First-principles data

Formula  Space group  Case  Method  Remark  Result
NiOZr3  Cmcm  +1.5% (010) biaxial strain, out-of-plane dimension fixed  PBEsol+DMFT  -  largest long-lived d-shell local moment in the paramagnetic state 0.025 Bohr magnetons; maximum instantaneous local moment of a d shell 1.060 Bohr magnetons; m*/m_band 1.059
Cd2MnS3  P63mc  -  PBEsol+DMFT  not the ground state  largest long-lived d-shell local moment in the paramagnetic state 4.824 Bohr magnetons; maximum instantaneous local moment of a d shell 4.842 Bohr magnetons
N2NbY  P63/mmc  -  PBEsol+DMFT  -  largest long-lived d-shell local moment in the paramagnetic state 0.036 Bohr magnetons; maximum instantaneous local moment of a d shell 1.581 Bohr magnetons
CInLaTi2  P4/mmm  at the lattice parameters of LaTi2AlC  PBEsol+DMFT  -  largest long-lived d-shell local moment in the paramagnetic state 0.351 Bohr magnetons; maximum instantaneous local moment of a d shell 1.614 Bohr magnetons; m*/m_band 1.424
CoCuNi  P4mm  -  PBEsol+DMFT  -  largest long-lived d-shell local moment in the paramagnetic state 1.211 Bohr magnetons; maximum instantaneous local moment of a d shell 1.711 Bohr magnetons; m*/m_band 2.983
Ta2Zr2VN5  P-6m2  -  PBEsol+DMFT  -  largest long-lived d-shell local moment in the paramagnetic state 0.127 Bohr magnetons; maximum instantaneous local moment of a d shell 1.698 Bohr magnetons; m*/m_band 1.039
MoNbTaW  P4mm  -  PBEsol+DMFT  -  largest long-lived d-shell local moment in the paramagnetic state 0.055 Bohr magnetons; maximum instantaneous local moment of a d shell 1.738 Bohr magnetons; m*/m_band 1.043
AuNiPb2  P-3m1  -  PBEsol+DMFT  -  largest long-lived d-shell local moment in the paramagnetic state 0.104 Bohr magnetons; maximum instantaneous local moment of a d shell 0.972 Bohr magnetons; m*/m_band 1.234
Hf2Nb2Ga  I4/mmm  -  PBEsol+DMFT  -  largest long-lived d-shell local moment in the paramagnetic state 0.118 Bohr magnetons; maximum instantaneous local moment of a d shell 1.734 Bohr magnetons; m*/m_band 1.055
Al3Rh2W  P4/mmm  -  PBEsol+DMFT  -  largest long-lived d-shell local moment in the paramagnetic state 0.045 Bohr magnetons; maximum instantaneous local moment of a d shell 1.106 Bohr magnetons; m*/m_band 1.033
Rh3Ta  P63/mmc  -  PBEsol+DMFT  -  largest long-lived d-shell local moment in the paramagnetic state 0.082 Bohr magnetons; maximum instantaneous local moment of a d shell 1.262 Bohr magnetons; m*/m_band 1.127
InRh7  Fm-3m  -  PBEsol+DMFT  -  largest long-lived d-shell local moment in the paramagnetic state 0.139 Bohr magnetons; maximum instantaneous local moment of a d shell 1.355 Bohr magnetons; m*/m_band 1.227
IrNiSc2  Cmmm  -  PBEsol+DMFT  -  largest long-lived d-shell local moment in the paramagnetic state 0.077 Bohr magnetons; maximum instantaneous local moment of a d shell 1.004 Bohr magnetons; m*/m_band 1.114
TiV2Ga3  Cmmm  -  PBEsol+DMFT  -  largest long-lived d-shell local moment in the paramagnetic state 0.260 Bohr magnetons; maximum instantaneous local moment of a d shell 1.862 Bohr magnetons; m*/m_band 1.304
C2HfMo  R3m  -  PBEsol+DMFT  -  largest long-lived d-shell local moment in the paramagnetic state 0.021 Bohr magnetons; maximum instantaneous local moment of a d shell 1.712 Bohr magnetons; m*/m_band 1.032
Fe2Co  P-3m1  -3% biaxial strain in the (0001) plane  PBEsol+DMFT  -  largest long-lived d-shell local moment in the paramagnetic state 2.169 Bohr magnetons; maximum instantaneous local moment of a d shell 2.530 Bohr magnetons
MgNRh  P42/mmc  -  PBEsol+DMFT  -  largest long-lived d-shell local moment in the paramagnetic state 0.070 Bohr magnetons; maximum instantaneous local moment of a d shell 1.233 Bohr magnetons; m*/m_band 1.103
Rb3NbSe4  I-43m  -  PBEsol+DMFT  -  largest long-lived d-shell local moment in the paramagnetic state 0.026 Bohr magnetons; maximum instantaneous local moment of a d shell 1.663 Bohr magnetons
HfSe2Te2V  P-3m1  -  PBEsol+DMFT  -  largest long-lived d-shell local moment in the paramagnetic state 1.457 Bohr magnetons; maximum instantaneous local moment of a d shell 2.153 Bohr magnetons; m*/m_band 2.340
GaHfPd  P-6m2  -  PBEsol+DMFT  -  largest long-lived d-shell local moment in the paramagnetic state 0.000 Bohr magnetons; maximum instantaneous local moment of a d shell 0.807 Bohr magnetons; m*/m_band 1.008
OTi4  Pm-3m  -  PBEsol+DMFT  -  largest long-lived d-shell local moment in the paramagnetic state 0.199 Bohr magnetons; maximum instantaneous local moment of a d shell 1.692 Bohr magnetons; m*/m_band 1.243
Ca2RhPt3  R-3m  -  PBEsol+DMFT  -  largest long-lived d-shell local moment in the paramagnetic state 0.058 Bohr magnetons; maximum instantaneous local moment of a d shell 1.123 Bohr magnetons; m*/m_band 1.055
Co2GaY3  P4/mmm  under biaxial strain of -2.25% in the (001) plane  PBEsol+DMFT  -  largest long-lived d-shell local moment in the paramagnetic state 0.544 Bohr magnetons; maximum instantaneous local moment of a d shell 1.511 Bohr magnetons; m*/m_band 2.027
Cr6N2PdPt  Fm-3m  +4.5% [001]/[110] shear strain  PBEsol+DMFT  -  largest long-lived d-shell local moment in the paramagnetic state 1.061 Bohr magnetons; maximum instantaneous local moment of a d shell 2.318 Bohr magnetons; m*/m_band 2.145